When the (110) surface of FeInRh2 (space group #225) (6.5 Å thick film) is calculated with vdW-DF-cx, the magnetic moment is 1.1 μB per atom. We ran GGA-PBEsol on the (110) surface of Fe4MoV5 (space group #123) (6.2 Å thick film) and found that its magnetic moment is 0.0 μB per atom. We ran r²SCAN+rVV10 on CoMnNi2Pt2 (space group #10) and found that its magnetic moment is 1.3 μB per atom. We ran GGA-PBEsol on GdCoB2 (space group Cc) and found that its magnetic moment is 1.7 μB per atom. We ran r²SCAN on the (110) surface of Co8V (space group #139) (15.7 Å thick film) (remark: doubtful) and found that its magnetic moment is 1.3 μB per atom. We ran GGA-PBEsol on the (11-20) surface of CoLaO6Po (space group #149) (10.4 Å thick film) and found that its magnetic moment is 0.1 μB per atom. When B2CoFe (space group #26) is calculated with LDA, the magnetic moment is 0.2 μB per atom. We ran HISS on CoFe5Hf4Mn2 (space group #12) and found that its magnetic moment is 1.3 μB per atom. We ran GGA-PBEsol on the (001) surface of Cr4S8Sn (space group #216) (15.0 Å thick film) and found that its magnetic moment is 0.9 μB per atom. When FeINaO6 (space group #149) is calculated with PBEsol+U, the magnetic moment is 0.4 μB per atom. When the (100) surface of Co3Mn (space group #139) (6.9 Å thick film) is calculated with GGA-PBEsol, the magnetic moment is 1.7 μB per atom. We ran GGA-PBEsol on CrIr3 (space group #221) and found that its magnetic moment is 0.3 μB per atom. We ran LDA on the (11-20) surface of Co3IrNi2 (space group #156) (5.1 Å thick film) and found that its magnetic moment is 1.2 μB per atom. We ran HSE on the (100) surface of Fe7Mn (space group #65) (4.2 Å thick film) and found that its magnetic moment is 3.2 μB per atom. We ran LDA on Cr2FeSe4 (space group #12) and found that its magnetic moment is 0.8 μB per atom. When Cl6KMn2Rb (space group #65) is calculated with HSE, the magnetic moment is 1.0 μB per atom. When the (110) surface of Heusler Co2GaMn (8.0 Å thick film) is calculated with GGA-PBEsol, the magnetic moment is 1.1 μB per atom. When the (100) surface of GeNi3Rh4 (space group #139) (5.7 Å thick film) is calculated with GGA-PBEsol, the magnetic moment is 0.3 μB per atom. When the (100) surface of Cr2O8Sr3 (space group #5) (8.6 Å thick film) is calculated with r²SCAN, the magnetic moment is 0.2 μB per atom. We ran GGA-PBEsol on the (11-20) surface of Co5NiRh2 (space group #160) (6.4 Å thick film) and found that its magnetic moment is 1.4 μB per atom. We ran HLE17 on BiCeNi (space group #216) and found that its magnetic moment is 0.4 μB per atom. When the (100) surface of Co2NiPd (space group #119) (3.6 Å thick film) is calculated with BLYP, the magnetic moment is 1.2 μB per atom. We ran r²SCAN on a 2D sheet of CdCl2-type cobaltous chloride (3-layer slab) and found that its magnetic moment is 1.0 μB per atom. We ran LDA on CoIrSc2 (space group #225) and found that its magnetic moment is 0.0 μB per atom. When the (110) surface of Nb5CrMn4 (space group P4/mmm) (8.6 Å film) is calculated with r²SCAN+rVV10, the magnetic moment is 0.5 μB per atom. We ran HSE on the (0001) surface of CrPt3 (space group #194) (4.5 Å thick film) (remark: doubtful: the cells may be in different spin or electronic states, so their differences needn't come from the stated change) and found that its magnetic moment is 0.8 μB per atom. We ran r²SCAN+rVV10 on AlFe6Ga2 (space group #12) and found that its magnetic moment is 1.7 μB per atom. We ran GGA-PBEsol on the (110) surface of CoNiSi (space group #62) (4.4 Å thick film) and found that its magnetic moment is 0.2 μB per atom. When AsHf6MnP (space group #174) is calculated with r²SCAN, the magnetic moment is 0.2 μB per atom. We ran GGA-PBEsol on the (100) surface of IrTe6V2 (space group #12) (9.6 Å thick film) and found that its magnetic moment is 0.3 μB per atom. When the (101) surface of MoRu3V2 (space group #123) (11.1 Å thick film) is calculated with GGA-PBEsol, the magnetic moment is 0.1 μB per atom. We ran HISS on the (11-20) surface of BaF6Re (space group #166) (7.5 Å thick film) and found that its magnetic moment is 0.4 μB per atom.